Calculated properties

Calculations on La2Ge2Te (space group R-3m, rhombohedral) with HSEsol+SOC yield a calculated band-gap energy of 0.00 eV. Calculations on Ti2YN3 (space group I4/mmm, tetragonal) (pressurized to 6 GPa) with PBEsol+DMFT yield a largest long-lived d-shell local moment in the paramagnetic state of 0.122 μB, a largest instantaneous d-shell magnetic moment of 1.417 μB and an effective mass enhancement of 1.202.